Calculated properties

Q: What does mBEEF give for Al1 Rb1 Te2 (C2/c) (remark: doubtful: it relaxed to a cell whose proportions differ from the given one's by over 8%)?
A: The enthalpy of formation is -0.98 eV/atom.

Q: What does HSE give for Br2 Cl4 Rb2 Ti1 (I4/mmm)?
A: The calculated lowest direct bandgap is 3.153 eV.

Task: estimate the r²SCAN result for half-Heusler ErPtBi.
Answer: enthalpy of formation -1.15 eV/atom

Q: What does PET-OMAD-S (machine-learned potential) give for S1 Sn7 Te6 (R$\bar{3}$m)?
A: The enthalpy of formation is -0.31 eV/atom.

Task: estimate the PET-OMAD-S (machine-learned potential) result for Se2 Sr3 Te1 (P$\bar{3}$m1).
Answer: Hill-averaged shear modulus G$_{H}$ 25.60 GPa, polycrystalline Young's modulus (Hill) 63.45 GPa, second-order elastic constant C$_{11}$ 73.33 GPa, second-order elastic constant C$_{12}$ 21.82 GPa, second-order elastic constant C$_{13}$ 27.74 GPa and second-order elastic constant C$_{33}$ 63.84 GPa

Q: What does GGA-PBEsol give for Cu2 S1 Se3 Si1 Zn1 (Cm)?
A: The enthalpy of formation is -0.43 eV/atom.

Q: What does rVV10 give for S6 Sn3 Te2 Zr1 (P3m1)?
A: The second-order elastic constant C$_{33}$ is 36.51 GPa, the second-order elastic constant C$_{44}$ is 9.07 GPa and the Poisson's ratio (Voigt–Reuss–Hill average) is 0.299.

Q: What does GGA-PBEsol give for ZrSnO4 (C2/c)?
A: The ΔE relative to I$\bar{4}$m2 is -23.78 meV/atom.